Simulation summary

Compound, Space group, System, Functional, Remark, Result
Cu(C4H4N2)(SCN), #4, -, r2SCAN+rVV10 and r2SCAN, -, dominant Raman mode frequency 2133 cm^-1; Raman peak area percent (strongest line) 30; Raman scattering efficiency of the most intense mode 1600 ×10⁻⁹ per cm per sr; Raman scattering efficiency dS/dΩ summed over all modes 5300 ×10⁻⁹ per cm per sr; Tr(ε∞)/3 3.80
YSbS3, #11, p-type carriers, r2SCAN + SOC, "The undoped crystal's own electrons and holes change the coefficient by 10 μV/K or more up to 10¹⁸ per cm³ at 900 K, and the second set's often at heavier doping and lower temperature too. Those values hang on the gap, and on giving electrons and holes the same relaxation time. r2SCAN usually makes a gap too narrow. HSE06 gives these bands a gap of 1.36 eV", maximum S²σ/τ at 300 K 7.7 ×10¹⁰ W/(m K² s); maximum S²σ/τ at 600 K 18 ×10¹⁰ W/(m K² s); maximum S²σ/τ at 900 K 27 ×10¹⁰ W/(m K² s)
BiMg2AlO6, #146, p-type carriers, r2SCAN + SOC, -, thermoelectric power at 900 K and a carrier density of 1e+18 cm⁻³ 885 μV K⁻¹; thermoelectric power at 900 K and a carrier density of 1e+19 cm⁻³ 687 μV K⁻¹; thermoelectric power at 900 K and a carrier density of 1e+20 cm⁻³ 489 μV K⁻¹; thermoelectric power at 900 K and a carrier density of 1e+21 cm⁻³ 291 μV K⁻¹
β-TeO2, #61, p-type carriers, HSE06 + SOC, -, maximum S²σ/τ at 300 K 4.6 ×10¹⁰ W/(m K² s); maximum S²σ/τ at 600 K 12 ×10¹⁰ W/(m K² s); maximum S²σ/τ at 900 K 20 ×10¹⁰ W/(m K² s)
SnP2N4, #35, T = 300 K, DFT (r2SCAN), -, median MFP of heat-carrying phonons 270 nm; median group velocity vg of the heat carriers 3.6 km/s; median relaxation time τ of the heat carriers 62 ps
La2CuPdO6, P21/c, -, DFT (r2SCAN), has imaginary modes; without LO-TO splitting, highest phonon wavenumber at q = 0 (without LO–TO splitting) 556 cm^-1
Zn2Ge2AsP3, C2, electrons, HSE06 + SOC, -, thermoelectric power at 600 K and a carrier density of 1e+18 cm⁻³ -636 μV K⁻¹; thermoelectric power at 600 K and a carrier density of 1e+19 cm⁻³ -438 μV K⁻¹; thermoelectric power at 600 K and a carrier density of 1e+20 cm⁻³ -250 μV K⁻¹; thermoelectric power at 600 K and a carrier density of 1e+21 cm⁻³ -105 μV K⁻¹
SrBi2O3(TeO3), #146, -, DFT (r2SCAN), -, avg. on-site spring constant k of Sr 110 N/m; avg. on-site spring constant k of Bi 204 N/m; avg. on-site spring constant k of Te 432 N/m; avg. on-site spring constant k of O 142 N/m
orthorhombic PtGe, -, -, DFT (r2SCAN), -, ħω_ph at 50% of cumulative ρ(77 K) 9.1 meV
BaZnCr2O8, R-3, -, DFT (r2SCAN), -, "rms thermal displacement of O atoms parallel to c at 298 K 0.115 Å; root mean square atomic displacement (O, ⊥ c, 298 K) 0.106 Å"
Ag2MgScF7, #44, -, DFT (r2SCAN), -, dominant Raman mode frequency 550 cm^-1; Raman peak area percent (strongest line) 16; Raman scattering efficiency of the most intense mode 8.1 ×10⁻⁹ per cm per sr; Raman scattering efficiency dS/dΩ summed over all modes 52 ×10⁻⁹ per cm per sr; Tr(ε∞)/3 2.49
ordered In0.75Al1.25O3, #230, -, DFT (r2SCAN), -, avg. on-site spring constant k of In 204 N/m; avg. on-site spring constant k of Al 402 N/m; avg. on-site spring constant k of O 259 N/m